First-principles data

rhombohedral ordered Cd0.5Hg0.5Te [R3m] | HSE06 hybrid DFT | theoretical E_gap 0.5 eV
orthorhombic ordered CdSe0.75Te0.25 [Pmm2] | HSE06 hybrid DFT | theoretical E_gap 1.3 eV